Simulation summary

formula; functional; magnetization M [μ_B/atom]
apatite-type Bi2Ge3O12Pb3; r²SCAN; 0.00